First-principles data

## cubic In2O3, Zn(In) center, on In bonded to 6 O at 2.19 Å on average, magnetization 2 μB per cell at charge +1 and 1 μB per cell at charge 0
DD-r2SCAN results
remark: the same atoms are lower as another defect; such values missed their lab check
emission width at 0 K (electron capture at charge +1): 0.49 eV

## hexagonal La2O3, Ge(La) center, μ_tot(q = +1) = 0 μB, μ_tot(q = 0) = 1 μB
DD-r2SCAN results
remark: one charge is never the lowest (negative U); the host also self-traps holes; such values missed their lab check
emission width at 0 K (hole capture at charge 0): 0.62 eV

## rutile GeO2 (P4_2/mnm, tetragonal), Tc(Ge) center, μ_tot(q = 0) = 3 μB, μ_tot(q = -1) = 2 μB
DFT (r2SCAN) results
remark: one charge would lose its carrier to a band; such values missed their lab check
emission width at 0 K (hole capture at charge -1): 0.53 eV

## β-Ga2O3 (C2/m, monoclinic), P(O) center, on O bonded to 3 Ga at 1.87 Å on average, magnetization 1 μB per cell at charge +2 and 0 μB per cell at charge +1, not the lowest-energy form at charge +2
DD-r2SCAN results
remark: one charge is never the lowest (negative U); the host also self-traps holes; such values missed their lab check
emission width at 0 K (hole capture at charge +1): 0.50 eV

## sinoite (Si2N2O), Co(Si) center, μ_tot(q = -1) = 4 μB, μ_tot(q = -2) = 3 μB
DD-r2SCAN results
remark: such values missed their lab check
emission width at 0 K (electron capture at charge -1): 0.58 eV
emission width at 0 K (hole capture at charge -2): 0.59 eV

## cubic Y2O3, N(O) center, spin-polarized, total moment 1 μB at charge state +4 and 2 μB at charge state +3, not the lowest-energy structure but a metastable one at charge state +3
hybrid DFT (HSE06) results
remark: it has rearranged away from the named sites; one charge is never the lowest (negative U); a lower electronic state was found; such values missed their lab check
emission width at 0 K (electron capture at charge +4): 0.49 eV

## Si, (O(i)–Te(Si)) defect complex, μ_tot(q = +2) = 0 μB, μ_tot(q = +1) = 1 μB
HISS results
remark: such values missed their lab check
emission width at 0 K (electron capture at charge +2): 0.07 eV
emission width at 0 K (hole capture at charge +1): 0.08 eV

## alpha-Al2O3 (R-3c, rhombohedral), (V(O)–C(Al)) defect complex, μ_tot(q = -1) = 2 μB, μ_tot(q = -2) = 1 μB
DFT (r2SCAN) results
remark: the same atoms are lower as another defect; it has rearranged away from the named sites; such values missed their lab check
emission width at 0 K (electron capture at charge -1): 0.88 eV
emission width at 0 K (hole capture at charge -2): 0.82 eV

## rutile TiO2, substitutional vanadium on the titanium site, μ_tot(q = 0) = 1 μB, μ_tot(q = -1) = 2 μB
DD-r2SCAN results
remark: depends on the cell's size; the host also self-traps holes; such values missed their lab check
emission width at 0 K (hole capture at charge -1): 0.44 eV

## monoclinic HfO2 (P2_1/c, monoclinic), (V(O)–Al(Hf)) defect complex, on O bonded to 3 Hf at 2.08 Å on average, magnetization 0 μB per cell at charge +1 and 1 μB per cell at charge 0
DFT (r2SCAN) results
remark: the host also self-traps holes; such values missed their lab check
emission width at 0 K (hole capture at charge 0): 0.49 eV

## HfSiO4 (I41/amd), Sb on Hf's site, net spin 0 μB at charge -3 and 1 μB at charge -4
HISS results
remark: one charge is never the lowest (negative U); such values missed their lab check
emission width at 0 K (hole capture at charge -4): 0.59 eV

## AlN, Cr(Al) center, μ_tot(q = 0) = 3 μB, μ_tot(q = -1) = 4 μB
hybrid DFT (HSE06) results
remark: such values missed their lab check
emission width at 0 K (electron capture at charge 0): 0.60 eV
emission width at 0 K (hole capture at charge -1): 0.59 eV

## GaN, (H(i)–Mn(Ga)) defect complex, μ_tot(q = +1) = 4 μB, μ_tot(q = 0) = 5 μB
hybrid DFT (HSE06) results
remark: such values missed their lab check
emission width at 0 K (electron capture at charge +1): 0.47 eV

## GaP, Ir(Ga) center, μ_tot(q = +1) = 1 μB, μ_tot(q = 0) = 0 μB
DD-r2SCAN results
remark: the spin is unsure; a lower electronic state was found; such values missed their lab check
emission width at 0 K (electron capture at charge +1): 0.11 eV
emission width at 0 K (hole capture at charge 0): 0.15 eV

## 4H-SiC (P6_3mc, hexagonal), Al(C) center, C(k) site, total magnetization 0 μ_B (q = +5) and 1 μ_B (q = +4)
DD-r2SCAN results
remark: it has rearranged away from the named sites; an unsure charge correction; such values missed their lab check
emission width at 0 K (electron capture at charge +5): 0.40 eV

## rhombohedral perovskite LaAlO3, Co(Al) center, spin-polarized, total moment 2 μB at charge state 0 and 3 μB at charge state -1, not the lowest-energy structure but a metastable one at charge state 0
hybrid DFT (HSE06) results
remark: a lower electronic state was found; such values missed their lab check
emission width at 0 K (electron capture at charge 0): 0.64 eV
emission width at 0 K (hole capture at charge -1): 0.59 eV